At the PET-OMat-S (machine-learned potential) level, ZrAuIn (space group P-62m, No. 189) shows a min. optical phonon freq. at Γ (imag. as negative) of 20.49 cm⁻¹.
At the PBEsol level, Co4Ga3Al (space group P4/mmm) shows a min. optical phonon freq. at Γ (imag. as negative) of 104.0 cm⁻¹.
According to PBEsol, Rh2CoCu2Al5 (space group Amm2) has a min. optical phonon freq. at Γ (imag. as negative) of 28.27 cm⁻¹.
According to rVV10, W<sub>2</sub>SeTe<sub>3</sub> (space group Pmc2<sub>1</sub>, No. 26) has a min. optical phonon freq. at Γ (imag. as negative) of 20.24 cm⁻¹.
According to PET-MAD-S 1.6 (machine-learned potential), Sr<sub>2</sub>Sc<sub>2</sub>Bi<sub>2</sub>S (space group I4/mmm, No. 139) has a min. optical phonon freq. at Γ (imag. as negative) of 56.80 cm⁻¹.
According to PET-MAD-S 1.6+D3(BJ) (machine-learned potential), Sn<sub>3</sub>S<sub>4</sub>Se<sub>2</sub> (space group C2/m, No. 12) has a min. optical phonon freq. at Γ (imag. as negative) of 51.13 cm⁻¹.
At the PBEsol level, Au4Cu (space group I4/m) shows a min. optical phonon freq. at Γ (imag. as negative) of 60.42 cm⁻¹.
At the MACE-MPA-0 (machine-learned potential) level, orthorhombic SrCuCo2F8 (space group Cmmm, #65) shows a min. optical phonon freq. at Γ (imag. as negative) of 53.29 cm⁻¹.
At the rigid-ion Morse (force field) level, Sr5CaO6 (space group C2/m) shows a min. optical phonon freq. at Γ (imag. as negative) of 118.1 cm⁻¹.
At the SevenNet-0 (machine-learned potential) level, FePd<sub>6</sub>Au<sub>5</sub> (space group Cmmm, No. 65) shows a min. optical phonon freq. at Γ (imag. as negative) of 54.80 cm⁻¹.
At the PET-MAD-S 1.6 (machine-learned potential) level, La<sub>2</sub>Pt<sub>2</sub>In (space group P4/mbm, No. 127) shows a min. optical phonon freq. at Γ (imag. as negative) of 26.63 cm⁻¹.
According to PET-OMAD-S (machine-learned potential), YScTe<sub>3</sub> (space group P2<sub>1</sub>/m, No. 11) has a min. optical phonon freq. at Γ (imag. as negative) of 32.67 cm⁻¹.
According to PBEsol, HfRh<sub>6</sub>Al<sub>5</sub> (space group Cmmm, No. 65) has a min. optical phonon freq. at Γ (imag. as negative) of 116.3 cm⁻¹.
At the PET-OMAD-S (machine-learned potential) level, Sc<sub>6</sub>MoAs<sub>2</sub> (space group P-62m, No. 189) shows a min. optical phonon freq. at Γ (imag. as negative) of 87.43 cm⁻¹.
According to Stillinger-Weber (force field), CdZn<sub>4</sub>SeTe<sub>4</sub> (space group Imm2, No. 44) has a min. optical phonon freq. at Γ (imag. as negative) of 49.22 cm⁻¹.
At the MACE-MPA-0 (machine-learned potential) level, MoSn<sub>2</sub>O<sub>6</sub> (space group P4<sub>2</sub>/mnm, No. 136) shows a min. optical phonon freq. at Γ (imag. as negative) of 96.14 cm⁻¹.
At the MACE-MPA-0 (machine-learned potential) level, ZrNbNO3 (space group P21) shows a min. optical phonon freq. at Γ (imag. as negative) of 116.4 cm⁻¹.
According to PET-OMat-S (machine-learned potential), CoPd<sub>5</sub> (space group Cmmm, No. 65) has a min. optical phonon freq. at Γ (imag. as negative) of 119.6 cm⁻¹.
At the PBEsol level, TiAgZnIn (space group P4mm, No. 99) shows a min. optical phonon freq. at Γ (imag. as negative) of 82.58 cm⁻¹.
At the PBEsol level, TiIrCoGe (space group I-4m2, No. 119) shows a min. optical phonon freq. at Γ (imag. as negative) of 117.7 cm⁻¹.
At the SevenNet-l3i5 (machine-learned potential) level, Ba<sub>2</sub>Mg<sub>6</sub>Sn<sub>3</sub> (space group P-62m, No. 189) shows a min. optical phonon freq. at Γ (imag. as negative) of 50.83 cm⁻¹.
At the PET-MAD-S 1.6 (machine-learned potential) level, SrMgPd (space group Pnma) shows a min. optical phonon freq. at Γ (imag. as negative) of 66.49 cm⁻¹.
At the MACE-MPA-0+D3(BJ) (machine-learned potential) level, RbCdIrCl6 (space group P312) shows a min. optical phonon freq. at Γ (imag. as negative) of 35.79 cm⁻¹.
At the PBEsol level, Lu2BiO2 (space group I4/mmm) shows a min. optical phonon freq. at Γ (imag. as negative) of 52.72 cm⁻¹.
According to PET-MAD-S 1.6 (machine-learned potential), LaYAl<sub>2</sub> (space group P4/mmm, No. 123) has a min. optical phonon freq. at Γ (imag. as negative) of 94.59 cm⁻¹.
At the MACE-MPA-0 (machine-learned potential) level, BaCaPt (space group P4/nmm, No. 129) shows a min. optical phonon freq. at Γ (imag. as negative) of 42.87 cm⁻¹.
At the PBEsol level, Ti<sub>2</sub>NbSn (space group Ama2, No. 40) shows a min. optical phonon freq. at Γ (imag. as negative) of 85.73 cm⁻¹.
According to PBEsol, La<sub>3</sub>Al<sub>3</sub>Si (space group Imm2, No. 44) has a min. optical phonon freq. at Γ (imag. as negative) of 59.21 cm⁻¹.
At the PBEsol level, CoPtSi (space group F-43m, No. 216) shows a min. optical phonon freq. at Γ (imag. as negative) of 232.4 cm⁻¹.
According to PET-OMat-S (machine-learned potential), Fe<sub>2</sub>Co<sub>3</sub>Pt<sub>5</sub> (space group P4/mmm, No. 123) has a min. optical phonon freq. at Γ (imag. as negative) of 43.71 cm⁻¹.
At the PET-OMat-S (machine-learned potential) level, CoPd<sub>2</sub>Ni (space group R3m, No. 160) shows a min. optical phonon freq. at Γ (imag. as negative) of 46.14 cm⁻¹.
At the SevenNet-0 (machine-learned potential) level, Sc5NO5 (space group C2/m) shows a min. optical phonon freq. at Γ (imag. as negative) of 118.8 cm⁻¹.